Computed values

CHGNet 0.3.0 (machine-learned potential) gives the (010) surface of PtNiGe2 in Pmn21 (5.6 Å film) a surface energy of 0.97 J/m².
vdW-DF-cx gives the (111) surface of NiCu2 in Fm-3m (12.7 Å film) (remark: doubtful: it includes the strain energy of another functional's geometry) a surface energy of 1.34 J/m².